{"formula": "thermal ALD of IrSi on Si-terminated IrSi(011) (axes b < a < c) from Ir(C2H4)2Cp, then SiHCl3, then H2", "case": "doses: 10 Pa for 2 s then 100 Pa for 10 s then 100 Pa for 10 s, with 5 s purges", "xc": "a mean-field microkinetic model on RPBE//rev-vdW-DF2 (worse than guessing on published processes)", "remark": "this model missed its lab check; growth from the precursor alone may be false; the model has no sink for the precursor's carbon, so any that stays limits growth; no growth of IrSi; that may be false, as this functional puts deposition too far uphill; not yet steady", "net Si loading per cycle at T = 400 °C [atoms/nm²]": 0.0052}
{"formula": "NbP", "sg": "I41md", "case": "freestanding 0.66-nm-thick (112)-oriented thin film, 6 atomic planes, different top and bottom terminations (top: Nb), ordered array of 3.4 Cl adatoms per nm² on the upper surface", "xc": "r²SCAN", "remark": "magnetic here, unlike the bulk, perhaps spuriously; functionals differ widely on its moments", "maximum atomic magnetic moment [Bohr magnetons]": 0.46, "min. on-site moment μ_min (negative if antiparallel to μ_max) [Bohr magnetons]": -0.02, "signed sum of atomic magnetic moments in the 13-atom cell [Bohr magnetons]": 0.93}
{"formula": "wurtzite AlN", "sg": "P63mc", "case": "Ge on Al's site next to Zr on Al's site, charge +1, spin 1/2, about Cs symmetry, nucleus: N with 3 Al at 1.84 to 1.88 Å and 1 Zr at 2.14 Å, 2.14 Å from the atom with the most spin", "xc": "HSE", "remark": "this charge is never the stable one", "nitrogen-14 hyperfine interaction tensor eigenvalue closest to zero [MHz]": -1.32, "¹⁴N principal hyperfine coupling constant (middle by magnitude) [MHz]": -1.57, "¹⁴N HFC tensor principal value of greatest magnitude [MHz]": 4.69, "core-polarization correction to the ¹⁴N Fermi-contact hyperfine coupling [MHz]": -1.09}
{"formula": "a-In-Ga-O (cation ratio In:Ga = 1:5)", "case": "Ga atom (bonded to 4 O at 1.82 to 1.90 Å) (the 3rd highest in coupling of 3 such), quenched structure 8, no defects", "xc": "r²SCAN", "remark": "such values missed their lab check; a learned potential made the glass", "C_Q (e²qQ/h) of ⁷¹Ga [MHz]": 12.4, "quadrupole asymmetry parameter η": 0.36}
{"formula": "ordered In0.5Al0.5P", "sg": "P-4m2", "case": "Si interstitial", "xc": "r²SCAN", "remark": "the guest may have taken a host atom's site", "r_min(Si–P), charge state q = +4 [angstrom]": 2.26}
{"formula": "amorphous In-Zn oxide (In:Zn = 1:5)", "case": "O atom (bonded to 1 In and 3 Zn; 2.13 Å from the defect) at an O vacancy with one H 4.0 Å away (charge -1; as H on metal; the missing O was bonded to 4 Zn; the metals nearest to the vacant site are In at 1.9 Å, Zn at 2.0 Å, Zn at 2.0 Å, Zn at 2.0 Å and In at 3.2 Å)", "xc": "r²SCAN", "remark": "not checked against measurements; a learned potential made the glass; it may ionize in a larger cell; metals trap two of the electrons, and in HSE06 such forms are almost never as stable as charge +1; without the cell's charged background, about 0.2 eV higher per unit of positive charge; with the core hole its sign may differ", "ΔEB(O 1s, initial state) with respect to the pristine-film O average [eV]": 0.53, "initial-state ΔBE(O 1s) vs. the same atom without the defect [eV]": 0.55}
{"formula": "gas-phase protolysis Ta((CH3)3CN)(N(CH3)2)3 + CH3CH(CH3)OH → Ta(CH3CH(CH3)O)((CH3)3CN)(N(CH3)2)2 + HN(CH3)2", "xc": "ωB97M-V//ωB97X-D3(BJ)", "remark": "this method missed its lab check on activation energies", "enthalpy of activation at 298 K (singlet pathway, from separated reactants) [kJ/mol]": -31.9}
{"formula": "ZnO", "case": "defect pair of a Na dopant on a Zn site and a Li dopant on a Zn site, energetically preferred configuration in each charge state", "xc": "HSE", "remark": "the pair may not be bound; not checked against measurements", "ΔV_rel (q = -2, EF = EV) [Å^3]": 2.3, "V_rel (q = -2, EF = CBM) [Å^3]": -2.8, "∂E^f/∂ε_biax, (001) plane, tensile ε > 0, q = -2, EF = VBM [meV/%]": -22, "strain coefficient of the formation energy for uniaxial stress along [100], tension positive, charge state q = -2, EF = VBM [meV/%]": -6}
{"formula": "bond scission of adsorbed CH3NCH that gives CH2NCH* and H* on platinum (111)", "xc": "r²SCAN+rVV10//rev-vdW-DF2", "remark": "not checked against measurements", "surface reaction energy ΔE, each adsorbate in its own cell [eV]": 0.15}
{"formula": "fluorinated monoclinic HfO2(001), with 7.6 bridging F per nm²", "case": "surface Hf atom (bonded to 4 O and 2 F, and to Cl of the adsorbate; 1.0 Å below the adsorbate-free surface's top heavy atom) beside intact adsorbed TiCl4, coverage 0.95 per nm²", "xc": "r²SCAN ΔSCF on r²SCAN+rVV10 geometries", "remark": "its lab check passed, but had no case like this; one of several forms of this termination; the surface is metastable, as it has a lower form; its calibration, in a metal, may not carry over; less sure for a transition metal in a compound", "Hf 4f7/2 core ionization energy (relative to the vacuum level of the surface with no adsorbate, calibrated using one experimental peak) [eV]": 22.62}
{"formula": "SiH3SiHSiH3 adsorbed on Ru/Si-terminated CsCl-type RuSi(110) precovered with 7.2 Cl per nm²", "case": "0.97 nm² cell", "xc": "optB88-vdW//rev-vdW-DF2", "remark": "the same calculation in rev-vdW-DF2 missed its lab check on clean surfaces; the surface itself rearranges; the layer rearranges into a higher form than its reference, and a lower one may exist; an adsorbate has partly split; an adsorbed state may be short-lived", "ΔE_form (ref. SiH4(g) and H2(g)) [eV]": -1.72}
{"formula": "amorphous mixed oxide of indium, gallium and zinc in the atomic proportions 1:3:6", "case": "O atom (of a hydroxyl; neighbours Zn at 2.03 Å (which has 5 O), Zn at 2.19 Å (4 O), In at 2.28 Å (6 O); H at 0.982 Å; 0.98 Å from the defect) at an O vacancy holding two H (charge +2; as one H on metal and a hydroxyl; the missing O was bonded to 2 Ga and 1 Zn; nearest metals Ga at 1.8 Å, Ga at 1.9 Å, Zn at 2.6 Å, Zn at 3.2 Å and Ga at 3.4 Å)", "xc": "r²SCAN", "remark": "not checked against measurements; a learned potential made the glass; without the cell's charged background, about 0.2 eV higher per unit of positive charge; with the core hole its sign may differ", "ΔEB(O 1s, initial state) with respect to the pristine-film O average [eV]": 1.04, "initial-state ΔBE(O 1s) vs. the same atom without the defect [eV]": 1.91}
{"formula": "rhombohedral AlF3", "case": "Ag interstitial", "xc": "HSE", "remark": "a lower state may be missing; less sure for a partly filled d or f shell; the carriers may be the host's own; a charge may not be stable; the host's gap may be too narrow; this method missed its lab check", "transition level ε(2+/+) measured from the VBM [eV]": 1.12, "transition level ε(2+/+) measured down from the CBM [eV]": 9.42}
{"formula": "hydroxylated α-cristobalite SiO2(101) (single silanols, 4.9 OH/nm²)", "case": "surface O atom (bonded to Si, and to Ga of the adsorbate; 0.3 Å below the adsorbate-free surface's top heavy atom) beside the adsorbed product of the step O-GaEt2* + O3 → O-GaEt(OOOEt)* (earlier: GaEt3 binds at O-H and loses Et as C2H6), coverage 0.61 × 10¹⁴ cm⁻²", "xc": "HSE06 ΔSCF on r²SCAN+rVV10 geometries", "remark": "its lab check passed, but had no case like this; the product may have lower forms", "O 1s core ionization energy (relative to the vacuum level of the surface with no adsorbate, calibrated using one experimental peak) [eV]": 536.52, "ΔEB(O 1s) relative to the substrate line [eV]": -1.44}
{"formula": "hydrogen diffusion along the Σ5 (210)[001] symmetric tilt grain boundary in fcc aluminum", "xc": "GGA-PBEsol", "remark": "the same calculation in r2SCAN missed its lab check", "interstitial H migration energy along [001] [eV]": 0.26, "interstitial H migration energy along [1-20] [eV]": 0.26}
{"formula": "cleavage of the Si–H bond in SiH(OH)2-H by aqueous HF", "case": "explicit solvation by 3 further H2O, 1 mol dm⁻³ etchant, by an associative mechanism", "xc": "DLPNO-CCSD(T)/CBS//B3LYP-D4 plus ωB97M-V/SMD solvation", "remark": "this method missed its lab check", "effective activation Gibbs energy at 25 °C (maximum rise above the lowest preceding minimum, reactants included) [kJ/mol]": 72.8, "per-bond log10 TST rate (rate in s⁻¹) for 1 M etchant at T = 25 °C": 0.0}
{"formula": "a-Ga-Zn-O (cation ratio Ga:Zn = 5:1)", "case": "O atom (of a hydroxyl; neighbours Ga at 1.91 Å (which has 4 O), Ga at 1.94 Å (5 O); H at 0.970 Å; 0.97 Å from the defect) at interstitial H (charge +1; as a hydroxyl; nearest metals Ga at 2.4 Å, Ga at 2.5 Å, Ga at 2.9 Å, Ga at 3.0 Å and Ga at 3.0 Å)", "xc": "r²SCAN with half a core hole", "remark": "such values missed their lab check; a learned potential made the glass", "shift in the O K-edge absorption threshold with respect to the same atom without the defect [eV]": 1.74, "shift of the intensity-weighted mean energy of the O K-edge absorption vs. the same atom with the defect absent [eV]": 1.50}
{"formula": "rearranged form of amorphous Al2O3 with F", "case": "one impact of a neutral 50 eV Ar atom, incident along the normal, aimed at a point 0.1 Å from the middle of the widest gap between the top atoms, on a line that passes 0.39 Å from Al 1.4 Å below the top and 1.55 Å from O 0.9 Å below the top, slab at 0 K, at the moment of the greatest force on the projectile", "xc": "PBEsol on r²SCAN geometries", "remark": "not checked against measurements; one trajectory, not a mean; a learned potential made the glass", "E_pot − E_pot(slab at rest, projectile at ∞) [eV]": 24.55}
{"formula": "a-Al2O3/a-InGaZn4O7 stack", "case": "Al atom (bonded to 4 O at 1.79 to 1.96 Å and 1 S at 2.29 Å; bonded to the added S; 2.2 Å into the amorphous Al2O3 from the interface) at an O vacancy with added S (charge 0; 0.1 Å into the amorphous Al2O3 from the interface) in a stack", "xc": "PBEsol ΔSCF on HSE06 geometries", "remark": "atoms' shifts narrowly missed their lab check; one small model of the interface; includes a wider rearrangement of the stack; the frozen core made Al's shifts 12% off in test molecules", "change in the same atom's Al 2p binding energy on introducing the defect [eV]": -0.34, "initial-state component of the Al 2p CLS vs. the same atom in the defect-free cell [eV]": -0.14, "core-hole screening contribution to the Al 2p shift with respect to the same atom in the absence of the defect [eV]": -0.20}
{"formula": "Sn/Ti(0001) (single adatom, B step, triangular microfacet)", "xc": "transition-state theory on r²SCAN+rVV10 with PBEsol's prefactor", "remark": "this method missed its lab check on barriers; the adatom is metastable, as it's lower once it enters or rearranges the surface", "hopping rate per path for step descent at 25 °C [s⁻¹]": 0.00067, "hopping rate per path for step descent at 100 °C [s⁻¹]": 0.75, "hopping rate per path for step descent at 250 °C [s⁻¹]": 2200, "hopping rate per path for step descent at 400 °C [s⁻¹]": 190000}
{"formula": "amorphous In-Ga-Zn oxide (In:Ga:Zn = 1:1:4)", "case": "O atom (bonded to 1 In and 3 Zn; 2.82 Å from the defect) at an O vacancy with one H 4.2 Å away (charge -1; as H on metal; the missing O was bonded to 1 In and 3 Zn; the metals nearest to the vacant site are Ga at 1.5 Å, In at 1.8 Å, Zn at 2.5 Å, Zn at 2.6 Å and Zn at 3.3 Å)", "xc": "r²SCAN", "remark": "such values missed their lab check; a learned potential made the glass; metals trap two of the electrons, and in HSE06 such forms are almost never as stable as charge +1", "C_Q (e²qQ/h) of ¹⁷O [MHz]": -1.98, "quadrupole asymmetry parameter η": 0.89}
{"formula": "amorphous mixed oxide of indium, gallium and zinc in the atomic proportions 1:4:1", "case": "O atom (bonded to 2 In and 1 Ga at 1.81 to 2.23 Å), quenched structure 3, no defects", "xc": "HSE06 on r²SCAN geometries", "remark": "such values missed their lab check; a learned potential made the glass", "C_Q (e²qQ/h) of ¹⁷O [MHz]": 5.70}
{"formula": "polar orthorhombic (Pca21) HfO2 with La on 6.25% of the cation sites and Nb on 6.25% of the cation sites", "case": "(001) film at -2% biaxial strain, one quasi-random Hf28La2Nb2O64 cell, uniform polarization reversal with the polar and spacer layers swapping roles", "xc": "DFT-LDA", "remark": "the same calculation in r2SCAN+rVV10 missed its lab check; real films switch at far lower fields", "forward intrinsic coercive field (maximum-slope estimate from the switching path) [MV/cm]": 13.2, "intrinsic coercive field from the maximum slope of the switching path, backward [MV/cm]": 14.4}
{"formula": "amorphous In-Zn oxide (In:Zn = 2:1)", "case": "Zn atom (bonded to 4 O; 3.00 Å from the defect) at interstitial H (charge -1; as a hydroxyl; nearest metals In at 2.4 Å, In at 2.5 Å, Zn at 2.6 Å, In at 2.7 Å and In at 2.8 Å)", "xc": "LAK on r²SCAN geometries", "remark": "such values missed their lab check; a learned potential made the glass; it may ionize in a larger cell; metals trap two of the electrons, and in HSE06 such forms are almost never as stable as charge +1; includes a lasting rearrangement of the glass; the sign means little, as η is near 1", "nuclear quadrupole coupling constant C_Q of ⁶⁷Zn [MHz]": 21.5}